Calculated properties

| Compound | Symmetry | Functional | Spin splitting ΔEVB [meV] | Valence-band spin-splitting coefficient α [eV Å] | Spin-splitting energy ΔE (CB) [meV] | Conduction-band spin-splitting coefficient α [eV Å] |
|---|---|---|---|---|---|---|
| C6H18N2O6P2 | P21/c | r2SCAN with spin–orbit coupling | 0.00 | 0.00 | 0.00 | 0.00 |
| In1 S6 Sb3 | P21/m | r2SCAN with spin–orbit coupling | 0.00 | 0.00 | 0.00 | 0.00 |